Calculated properties

formula, symmetry, case, method, remark, avg. phonon-defect relaxation rate 1/τ_def (f = 2 THz) [ns⁻¹], avg. phonon-defect relaxation rate 1/τ_def (f = 3 THz) [ns⁻¹], avg. phonon-defect relaxation rate 1/τ_def (f = 4 THz) [ns⁻¹], avg. phonon-defect relaxation rate 1/τ_def (f = 6 THz) [ns⁻¹], avg. phonon-defect relaxation rate 1/τ_def (f = 8 THz) [ns⁻¹], avg. phonon-defect relaxation rate 1/τ_def (f = 12 THz) [ns⁻¹]
4H-SiC, P63mc, "interstitial N, 4H polytype, neutral, 1 unpaired electron, 1e20 defects/cm³", HSE06 (partly with r2SCAN force constants) + T-matrix and Boltzmann transport, "the same calculation in r2SCAN missed its lab check; leaves out scattering by the defect's spin or reorientation; from a small supercell, whose images affect the defect strongly", 0.23, 1.5, 7.3, 140, 120, 80